Simulation summary

formula	system	functional	remark	specific resistance added to the clean boundary's [fΩ m²]	specific resistance [fΩ m²]	mean electron reflection probability [%]	Landauer conductance per area [×10¹⁵ S/m²]
fcc Cu with Mg at its Σ27 (115)[1-10] symmetric tilt grain boundary	occupying Cu lattice sites, 3.01 solutes per nm²	r2SCAN + Landauer transport	this method missed its lab check on pure metals' clean boundaries; may depend on the cell's size; may not be converged	0.024	0.146	14.1	0.9700
Cu at the Σ5 (001) twist grain boundary in fcc Ir	substituting for Ir, 1.35 solute atoms per nm²	PBEsol + Landauer transport	the same calculation in r2SCAN missed its lab check on pure metals' clean boundaries; may not be converged	0.059	0.660	57.4	0.8699
Sn substituting for Al at the Σ5 (310)[001] symmetric tilt grain boundary in θ-CuAl2	solute coverage 2.2 atoms/nm²	LAK + Landauer transport	the same calculation in r2SCAN missed its lab check on pure metals' clean boundaries; may include another fault beside the boundary; may not be converged	0.037	0.561	33.8	0.6020
F at the Σ3 (111)[1-10] symmetric tilt grain boundary in bcc W	solute in interstitial positions, 1.44 per nm² of boundary area	PBEsol + spin-orbit coupling + Landauer transport	the same calculation in r2SCAN missed its lab check on pure metals' clean boundaries; may not be converged	-0.070	1.37	52.0	0.3789
Sc at the Σ13 (510)[001] symmetric tilt grain boundary in bcc Mo	substituting for Mo, 1.32 solute atoms per nm²	LAK + Landauer transport	the same calculation in r2SCAN missed its lab check on pure metals' clean boundaries; may not be converged	0.163	0.788	48.4	0.6147
fcc Rh Σ9 (114)[1-10] symmetrical tilt grain boundary containing Ag	occupying Rh lattice sites, 3.26 solutes per nm²	PBEsol + Landauer transport	the same calculation in r2SCAN missed its lab check on pure metals' clean boundaries; may not be converged	0.159	0.578	57.7	0.9971
Σ5 (210)[001] symmetric tilt GB in CsCl-type NiAl with Cu on Al sites	solute coverage 1.36 atoms/nm²	LAK + Landauer transport	the same calculation in r2SCAN missed its lab check on pure metals' clean boundaries; may not be converged	0.045	0.896	47.6	0.5315
symmetric Σ7 (321)[-111] tilt grain boundary in RuAl (CsCl structure) decorated with Cu on Al sites	solute coverage 1.0 atoms/nm²	r2SCAN + Landauer transport	this method missed its lab check on pure metals' clean boundaries; may not be converged	-0.050	1.07	59.4	0.5549